Calculated properties

Na2FeAlO4 in P41 by r2SCAN+U, for one domain at 0 K => magnitude of the longitudinal piezoelectric coefficient d33 along c 0.0 pC/N